Computed values

formula; symmetry; system; theory; remark; result
yttrium-doped wurtzite Al₀.₇₅Sc₀.₂₅N (16.7% of cation sites); -; (0001) film, equibiaxial strain 0%, one SQS realization (Al₂₈Sc₁₂Y₈N₄₈), lowest unconstrained path found for polarization switching in 48 f.u.; DFT-LDA; not checked against measurements; activation barrier for ferroelectric switching 49.5 meV per formula unit
MoO₂(NH)Cl₂* → MoO₂Cl₂* + NH* on the Mo/N-terminated β-Mo₂N(001) surface; -; -; rev-vdW-DF2; this method missed its lab check; activation energy (Ea) relative to the adsorbed reactant state 1.30 eV
intermetallic RhAl; Pm3̄m; F_Al; RPBE + defect scattering theory; "not checked against measurements; may not be converged with the cell's size"; Δρ0/c in the dilute limit 9.78 μΩ cm per at.%
O vacancy holding one H in amorphous In-Zn oxide (In:Zn = 1:3); -; average for 4 sites, each surrounded by 2 In and 2 Zn, Fermi energy at the conduction band edge, chemical potentials set by ½O₂ and ½H₂; HSE06 hybrid DFT; "a learned potential made the glass; not checked against measurements; some of its traps are shallow in r2SCAN, and may ionise in a larger cell"; E^f (q = -1) 5.08 eV